Calculated properties

r²SCAN on HSE06 geometries predicts that the Sn(Si)–S(O) pair in quartz (SiO₂) (#154) (charge -1, spin 1/2, about C1 symmetry, nucleus: O with 2 Si at 1.61 Å, 3.33 Å from the atom with the most spin) has a ¹⁷O quadrupolar coupling constant C_Q of -5.21 MHz and a net spin within the atom's Voronoi cell of 0.035 electrons.

rev-vdW-DF2 predicts that the reaction MoCl4* + Al* → MoCl3* + AlCl* on Mo(110) precovered with 14.3 Al per nm² (1.12 nm² cell) (remark: the barrier may be too low, as DFT didn't follow the whole path) has a Mo-Cl bond length in the transition state (breaking bond) of 3.23 Å, a length of the forming Cl-Al bond in the transition state of 2.23 Å, an imaginary frequency of the transition state (magnitude, rigid slab) of 94 cm^-1 and a ΔE_ZPE‡ for the forward reaction of -0.02 eV.

LAK ΔSCF on r²SCAN geometries predicts that a W atom (bonded to 1 O at 2.03 Å, 8 W at 2.58 to 3.26 Å and 1 Al at 3.22 Å; 2.1 Å from the defect's centre; in the electrode's outer plane) at an O vacancy (1.4 Å outside the electrode's outer plane) in a stack of amorphous Al₂O₃ layer between (110)-oriented tungsten electrodes with an additional 6.2 oxygen atoms per square nanometre (remark: atoms' shifts narrowly missed their lab check; one small model of the interface; the stack has a lower, rebuilt form) has a W 4f7/2 BE (vs. E_F, calibrated to one measured line) of 31.04 eV and a W 4f BE shift vs. the mean BE inside the defect-free electrode of -0.15 eV.

LAK on r²SCAN geometries gives a Zn atom (bonded to 4 O; 3.48 Å from the defect) at an O vacancy with one H 2.6 Å away (charge -1; as H on metal; the missing O was bonded to 4 Zn; the metals nearest to the vacant site are Zn at 1.5 Å, Zn at 1.6 Å, Zn at 1.8 Å, Zn at 2.1 Å and Zn at 3.5 Å) in amorphous Ga-Zn-O with Ga:Zn = 1:2 (remark: such values missed their lab check; a learned potential made the glass; metals trap two of the electrons, and in HSE06 such forms are almost never as stable as charge +1) a ⁶⁷Zn quadrupolar coupling constant C_Q of 28.6 MHz.

PBEsol on r²SCAN geometries gives Si migration by the vacancy mechanism in HfB2 (P6/mmm) (on Hf's site, paired with a vacancy of Hf) (remark: not checked against measurements; activation energies built on it missed their lab check) a migration barrier within the (001) plane of 4.88 eV, an upper bound on the migration barrier for three-dimensional diffusion of 8.53 eV and a peak energy of the highest impurity–vacancy exchange step, measured from the most strongly bound impurity–vacancy pair of 4.88 eV.

HSE06 hybrid DFT predicts that Mg(B) in cubic BN (charge 0, spin 1/2, about C3v symmetry, nucleus: N with 4 B at 1.56 to 1.57 Å, 2.34 Å from the atom with the most spin, mean of 3 alike) has a ¹⁴N principal hyperfine coupling constant (smallest in magnitude) of 0.97 MHz, a ¹⁴N principal hyperfine coupling constant (middle by magnitude) of 1.05 MHz, a principal ¹⁴N hyperfine coupling constant of largest magnitude of 14.3 MHz and a core-polarization contribution to the ¹⁴N isotropic hyperfine coupling constant of -4.30 MHz.

HSE06 hybrid DFT gives the Oᵢ–In(Si) pair in diamond cubic Si (#227) (net spin 0 μB at charge +1 and 1 μB at charge 0) a mass-weighted displacement ΔQ between charge states +1 and 0 of 3.29 amu^½ Å and a ΔR_max between charge states +1 and 0 of 0.26 Å.

harmonic transition-state theory on rev-vdW-DF2 predicts that the reaction SiH3N(CH3)2* → N(CH3)2* + SiH3* on Ni-terminated δ-Ni2Si(100) (axes b < a < c) precovered with 5.7 Cl per nm² (1.05 nm² cell) (remark: this method missed its lab check on clean surfaces' barriers; the layer rearranges into a higher form than its reference, and a lower one may exist; it may split as it lands; may be too fast, as any rise to the separated fragments isn't counted) has a log10 of the forward rate constant in s⁻¹ at 200 °C of 2.9, a log10 of the forward rate constant in s⁻¹ at 300 °C of 4.3 and a log10 of the forward rate constant in s⁻¹ at 400 °C of 5.3.

GGA-PBEsol gives the band of the antisymmetric C-H stretch of CH3 bonded to N (4 modes per cell) at the reacting site after the step SiMe3(NMe2) → SiMe3* + NMe2* on bare GaN(101̄0) surface with no adsorbates (1.0 nm² cell) (remark: the product may have lower forms) a mean bond distance of the stretching bonds of 1.112 Å.

r²SCAN+rVV10 on rescaled rev-vdW-DF2 geometries gives Ag_Ti in Ti₅Si₃(0001) (Si/Ti-terminated, site depth 5.1 Å) (remark: the same calculation in rev-vdW-DF2 missed its lab check on pure metals; the slab may have a lower magnetic state; not fully relaxed) a formation energy of substitutional Ag on the Ti site (referenced to the elemental solids) of 2.07 eV.

r²SCAN with HSE06 band edges gives Li(Ce) in ceria (CeO₂) (with the pure elements as reservoirs) (remark: not checked against measurements) a formation energy with the Fermi level at midgap of 9.96 eV and a ground-state defect charge for E_F − E_V = E_g/2 of -3 e.

transition-state theory on r²SCAN+rVV10 predicts that Pt/Ir(111) (single adatom, B step, triangular microfacet) (remark: this method missed its lab check on barriers; the program warned about an electronic state) has a periphery-diffusion hopping rate per path along the foot of the step at 25 °C of 0.00059 s⁻¹, a periphery-diffusion hopping rate per path along the foot of the step at 100 °C of 0.73 s⁻¹, a periphery-diffusion hopping rate per path along the foot of the step at 250 °C of 2400 s⁻¹ and a periphery-diffusion hopping rate per path along the foot of the step at 400 °C of 220000 s⁻¹.

r²SCAN+rVV10 predicts that Ti(OiPr)4 adsorbed on fluorinated monoclinic ZrO2(-111), with 18.0 F per nm² (coverage 0.56 per nm², intact) (remark: the surface is metastable, as it has a lower form; a bond of the surface opens) has a net charge of the adsorbed species by Bader partitioning of 0.33 e and a vacuum level shift upon adsorption of -1.87 eV.

transition-state theory with Eckart tunneling on PBE0-D3(BJ)//ωB97X-D3(BJ) gives the gas-phase silylation Ti(CH3)2Cp2 + Si2H6 → Ti(SiH3)(CH3)Cp2 + SiH3CH3 (remark: not checked against measurements; part of the path wasn't followed, so the barrier may be higher) a log10 of the high-pressure-limit rate constant (cm³ molecule⁻¹ s⁻¹) at 100 °C of -40.4, a log10 of the high-pressure-limit rate constant (cm³ molecule⁻¹ s⁻¹) at 200 °C of -35.0, a log10 of the high-pressure-limit rate constant (cm³ molecule⁻¹ s⁻¹) at 300 °C of -31.5 and a log10 of the high-pressure-limit rate constant (cm³ molecule⁻¹ s⁻¹) at 400 °C of -29.0.

HSE06 at r²SCAN's lattice predicts that N on O's site next to Si on Hf's site in HfO2 (Pca21) (charge +3, at a 3-fold site of O, C1 symmetry, local vibrational mode: the 2nd highest of 2) (remark: its lab check passed, but had no case like this) has a harmonic frequency ω of 865 cm^-1.

r²SCAN+rVV10 on r²SCAN geometries predicts that interstitial Mo in amorphous Al₃O₃N (charge 0, mean over cells' lowest sites) (remark: not checked against measurements; a learned potential made the glass) has a heat of solution relative to bulk Mo of 4.12 eV and a solution energy (atomic Mo reference) of -1.87 eV.

ωB97M-V//ωB97X-D3(BJ) gives the gas-phase dissociation GaCpMe2⁻ → GaMe2 + Cp⁻ (remark: not checked against measurements) a fragmentation energy at 0 K of 1.25 eV.

LC-ωPBE-D3(BJ)/SMD//B3LYP-D4 with no outer waters predicts that the aqueous conversion of [La(H3SiO4)(OH)(H2O)6]⁺ (square antiprismatic, singlet, ligand bound by 1 O, protonated at O ×3) to [La(H3SiO4)(OH)(H2O)4]⁺ (octahedral, singlet, ligand bound by 1 O, protonated at O ×3) (balanced by liquid water; ligand, in any protonation state: silicate) (remark: not checked against measurements) has a standard Gibbs free energy change at 25 °C of 11.5 kJ/mol.

LAK on r²SCAN geometries gives an O atom (bonded to 2 In and 2 Ga; 3.03 Å from the defect) at an O vacancy (charge +2; the missing O was bonded to 2 Ga; nearest metals Ga at 1.9 Å, Ga at 2.7 Å, Ga at 2.8 Å, In at 2.8 Å and Ga at 3.1 Å) in amorphous In-Ga-O with In:Ga = 1:2 (remark: such values missed their lab check; a learned potential made the glass) a ¹⁷O quadrupole coupling C_Q (eQV_zz/h) of -3.43 MHz.

ωB97X-D3(BJ) predicts that the gas-phase abstraction Ni(dmap)2 + CH3 → Ni(CH3N(CH3)CHCH(CH3)O)(dmap) + CH4 (dmap: 1-dimethylamino-2-propoxide) has a C-H distance (new bond, second product) of 1.10 Å, a MBO(C–H) for the new bond in the second product of 1.00 and a Hirshfeld charge of the carbon atom in the second product of -0.17 e.

r²SCAN on HSE06 geometries predicts that the Zr(Y)–Al(Y) pair in cubic Y₂O₃ (charge 0, spin 1/2, on the Y site with 6 O at a mean 2.28 Å and the Y site with 6 O at a mean 2.28 Å, about C1 symmetry, nucleus: Zr with 6 O at 2.01 to 2.23 Å, part of the defect, 6.01 Å from the atom with the most spin) has a net spin within the atom's Voronoi cell of 0.000 electrons.

PBE0-D3(BJ)//ωB97X-D3(BJ) predicts that the homogeneous gas-phase conversion of MoF₅ to Mo(N(CH₃)₂)F₄ by ligand exchange with Al(N(CH₃)₂)3 releasing Al(N(CH₃)₂)2F (remark: not checked against measurements; a lower saddle may exist) has a doublet-path TS enthalpy at 298 K, elementary step 2 of 2, from separated reactants of -177.7 kJ/mol.

DD-PBE0 on HSE06 geometries gives C on Si's site next to a vacancy of Si in 3C-SiC (F-43m) (3C polytype, charge -1, spin 3/2, about Cs symmetry) a net unpaired spin on all carbon atoms combined of 2.85 electrons and a net unpaired spin on all silicon atoms combined of 0.15 electrons.

LAK on r²SCAN geometries predicts that an O atom (bonded to 3 In and 1 Ga; 2.78 Å from the defect) at an O vacancy holding one H (charge +1; as H on metal; the missing O was bonded to 2 In and 1 Ga; nearest metals Ga at 1.9 Å, In at 2.1 Å, In at 2.4 Å, Ga at 3.0 Å and In at 3.1 Å) in amorphous In-Ga-O with In:Ga = 2:1 (remark: such values missed their lab check; a learned potential made the glass) has a ¹⁷O quadrupole coupling C_Q (eQV_zz/h) of 2.34 MHz.

one-shot HSE06 on r²SCAN+rVV10 orbitals and geometries predicts that a polar o-phase (Pca21) ZrO₂ (100) film with 6 layers of metal ions and vacuum on both sides (polar axis c, 1×2 cell, bare, doped with 1 Al for Zr and 1 F for O per 51 Å² cell, dopants in the outermost cation layer) (remark: the same calculation in r2SCAN+rVV10 missed its lab check; the doped film is only metastable; the doped film is only metastable with the dopants in the middle) has a segregation energy relative to the film center (negative = favorable) of -1.531 eV per Al.

HSE06 hybrid DFT predicts that Ge dangling bond with three Ge back-bonds in the presence of added OH, near the GeO₂/Ge(001) interface (1.4 Å into the Ge from interface 2) (remark: one site in one model; the site was built around H, so may be tight; a lower structure may be missing; the passivant also bonds to other atoms; its depth differs with its charge; not checked against measurements) has an OH binding energy (positive = bound) vs. the free radical, charge state 0 before and after of 3.18 eV, a binding energy (bound if positive) w.r.t. the free OH radical, p-type limit with E_F at the VBM of Ge of 3.18 eV, an energy to remove the bound OH as a free radical, with E_F at mid-gap of Ge of 2.97 eV and an energy released on binding a free OH radical, Fermi level at the conduction band minimum of Ge of 2.64 eV.

PW6B95-D3(BJ)//ωB97X-D3(BJ) predicts that the reactant complex of the gas-phase protolysis SiH(N(CH3)2)3 + HCl → SiHCl(N(CH3)2)2 + HN(CH3)2 (singlet) (remark: not checked against measurements) has an enthalpy at 298 K with respect to the infinitely separated reactants of -36.0 kJ/mol.

PBE0-D3(BJ)/SMD//B3LYP-D4 with no outer waters gives the ligand substitution [Al(H₂O)₆]³⁺ + C₉H₆NO⁻ → [Al(C₉H₆NO)(H₂O)₄]²⁺ + 2 H₂O in water (ligand, in any protonation state: 8-hydroxyquinolinate) (remark: the same calculation in ωB97M-V/SMD missed its lab check; the method's mean absolute error on like measurements is 10.0 log units) a log₁₀ K_bind (25 °C) of 24.6.

r²SCAN molecular dynamics gives the recoil ejection of Cl from the surface of Si₀.₅Ge₀.₅(100)-(2×1) with one H on each dimer atom, then H replaced by Cl at 3.3 per nm² (kick along the outward normal to the Cl atom, which has 1 Cl-Si bond to the surface and is outermost, 1.22 nm² cell at 0 K) (remark: not checked against measurements) an outward E_kin of Cl after escape (estimate for 5.075 eV recoil) of 0.13 eV and an outward E_kin of Cl after escape (estimate for 6.109 eV recoil) of 1.40 eV.

HSE06 hybrid DFT predicts that F occupying the oxygen site in amorphous 1:4:1 In-Ga-Zn oxide (at an O site originally bonded to Ga at 1.81 Å, Ga at 1.93 Å, Ga at 1.94 Å, Fermi level at the conduction band minimum, against ½F2 and ½O2) (remark: a learned potential made the glass; not checked against measurements; one site in one model) has a formation energy at charge +1 of -0.29 eV.

r²SCAN ΔSCF on r²SCAN+rVV10 geometries predicts that a C atom (in C8H24N4Ta; bonded to 3 H and N; one of 8 alike) of the adsorbed product of the step O-H* + Ta(NMe2)5 → O-Ta(NMe2)4* + HNMe2 on Ge(100)-(2×1) with every dimer capped by one OH and one H, the OH groups aligned on one side of the row (coverage 0.78 per nm²) (remark: its lab check passed, but had no case like this; the product may have lower forms) has a C 1s binding energy (referenced to the vacuum level of the adsorbate-free surface, calibrated to one measured line) of 290.21 eV.

rev-vdW-DF2 on r²SCAN+rVV10 geometries predicts that the reaction Ta-N + HCl → Ta-Cl + H-N of one molecule with one Ta-N bond in Ta₃N₅ (amorphous) (at one 2.06 Å bond picked as typical, with the attacked Ta bonded to 5 N, and the leaving N to 4 Ta at angles of 100°, 112° and 134° to the bond) (remark: the same calculation in r2SCAN+rVV10 missed its lab check on reaction energies; a learned potential made the glass; other bonds change too; the search is unsure in glasses with a metal; the molecule splits at another bond first; the attacked bond doesn't fully break) has a reaction energy relative to the gas-phase molecule and the pristine glass (negative = exothermic) of 1.95 eV.